Calculated properties

compound & functional & remark & length of the breaking Rh-C bond in the transition state [Å] & net QTAIM charge on the adsorbate in the transition state [e] & change in forward activation energy on including zero-point energy [eV] \\
\hline
the reaction Rh(CH2CHCCH2)* → Rh* + CH2CHCCH2* on Rh(111) & rev-vdW-DF2 & the saddle has no imaginary mode on a rigid slab & 2.75 & -0.28 & -0.01 \\